Crystal  Space group  System  Theory  Remark  E_vac − E_F [eV]
InYSe₃  #160  freestanding sheet, thickness of 3 layers  rev-vdW-DF2  doubtful  4.06
AlMo₂WN₄  #156  (112̄0) surface plane, thickness t = 7.4 Å  TM  -  3.87
Sn₄Sr  #63  (110) surface plane, thickness t = 13.7 Å  r²SCAN+SOC  -  3.43
Ta2VFe3  P63/mmc  (10-10) surface, 4.2 Å film  PBEsol+SOC  doubtful  4.39
Sc₄Ge₂O  #139  (100) surface plane, thickness t = 8.3 Å  HSE06  -  3.29
MgLa2Zn  Fm-3m  (110) surface, 8.0 Å film  PBEsol  -  3.27
BiPtSb  #198  (001) surface plane, thickness t = 9.9 Å  HSE06  -  4.56
ZnPt₂RhSc₄  #166  (101̄0) surface plane, thickness t = 5.3 Å  HSE12s  -  3.38
V3Mo3Sb2  R32  (10-10) surface, 4.1 Å film  LDA  -  4.37
RhPt5  P4/mmm  (110) surface, 5.8 Å film  PBEsol  -  5.69
SrPdZnGe2  I-4m2  (100) surface, 8.5 Å film  r²SCAN+SOC  -  3.80
MoTaN  #160  (112̄0) surface plane, thickness t = 5.9 Å  BEEF-vdW  -  3.60
V₃Se₄  #12  (010) surface plane, thickness t = 8.3 Å  HSEsol  not the ground state; doubtful  4.99
CaSr₄Ba  #123  (101) surface plane, thickness t = 13.3 Å  rev-vdW-DF2  -  2.51
MgYNi2Si2  P-3m1  (11-20) surface, 8.1 Å film  LDA  -  4.35
NiAgCu2  I4/mmm  (100) surface, 5.6 Å film  PBEsol  -  4.75
NbAgRb₂Se₄  #70  (100) surface plane, thickness t = 4.5 Å  r²SCAN  -  3.57
AuSnSb2  Cmmm  (100) surface, 11.8 Å film  LDA  -  4.24
Y₄C₂Te  -  (112̄0) slab, slab thickness of about 7 Å, indexed in the ordered cell, Te atoms nearest the surface replaced with Se  HSE06  doubtful  2.69
WTa₂B₂  #127  (100) surface plane, thickness t = 12.1 Å  AM05  -  3.82
Fe₅TaTi₄  #123  (110) surface plane, thickness t = 6.2 Å  r²SCAN  doubtful  4.59
GaZnAg₃Mg  #11  (100) surface plane, thickness t = 14.8 Å  r²SCAN+SOC  -  4.11
Pt₂YSi  #62  (100) surface plane, thickness t = 7.3 Å  BLYP  -  4.18
LaPt  Fm-3m  (110) surface, 12.6 Å film  rev-vdW-DF2  -  3.50
Cu₃Au₂  #139  (101) surface plane, thickness t = 9.0 Å  AM05  -  4.52
Sn₂VSe₆  #162  freestanding sheet, layer count 1  MS0  -  5.84
Al₄RhIr₂Ca  #166  (101̄0) surface plane, thickness t = 4.9 Å  r²SCAN  -  3.78
AuMg₂Ba  -  (001) slab, slab thickness of about 13 Å, indexed in the ordered cell, Mg atoms nearest the surface replaced with Li  PBEsol  -  2.80
PdIrGe  #129  (100) surface plane, thickness t = 5.8 Å  r²SCAN  -  4.94
CuSiAsS  R3m  (11-20) surface, 5.6 Å film  PBEsol  -  5.20
PdMg₃  #194  (112̄0) surface plane, thickness t = 9.2 Å  HSE06  -  3.83
W₄VNb₅  #123  (101) surface plane, thickness t = 6.3 Å  r²SCAN  -  3.78